Computed values

Zr$_{2}$CN (space group P4/mmm, No. 123) by DFT-PBEsol => θ$_{D}$^el 729.5 K